1. Q³ α-cristobalite SiO2(101) surface (4.9 SiOH nm⁻²), band of the Hf-O stretch of OH bonded to Hf (mixed with the bend of OH bonded to Hf; the 2nd highest in wavenumber of 3 such; one mode per cell) at the reacting site before the step Hf-O-H* + TiCl4 → Hf-O-TiCl3* + HCl (earlier: HfCl4 binds at O-H and loses Cl as HCl, then H2O replaces the grafted group's Cl with OH, releasing HCl (three times)), cell area 1.6 nm²: rev-vdW-DF2 (remark: not checked against measurements; less sure, as it couples to atoms that were held) infrared band strength per cell for out-of-plane polarisation 0.7 km/mol